Calculated properties

We ran r2SCAN on trigonal CoV2BaO8 (P-3, no. 147) and found that its largest single-site spin moment (m_max) is 3.275 μ_B.